formula; space group; functional; remark; formation energy [eV atom⁻¹]
AsPO2F6; P-1; LDA; doubtful: it includes the strain energy of another functional's geometry; -2.36
Zr2SbS; #160; MACE-MPA-0 (machine-learned potential); -; -1.09
Zn4GaSi; #47; r2SCAN+SOC; -; 0.19
Ba3B2Hf3O12; P-62m; r2SCAN+D3(BJ)-ATM; -; -3.45
Al2In2PAsSb2; Fmm2; LDA; -; -0.19
InGaBi2; Pmm2; PET-MAD-S 1.6 (machine-learned potential); -; 0.09
Zr3AlC; #221; LDA; -; -0.57
Ba3HfTi2P6; #12; TM; -; -1.03
NaCdP; F-43m; r2SCAN; -; -0.42
Li4Zn4As3P; #8; PBEsol; -; -0.49
KMg2Cd2As3; #166; LDA; -; -0.48
Bi2ZrO5; #36; PBEsol; -; -1.99